Gd2GaSbO7 (space group Imma), compare: mixture; DFT (PBEsol); E_g (PBEsol) 2.47 eV
NiAs-type ScTe (space group P63/mmc), compare: elements; DFT (PBEsol); E_g (PBEsol) 0.00 eV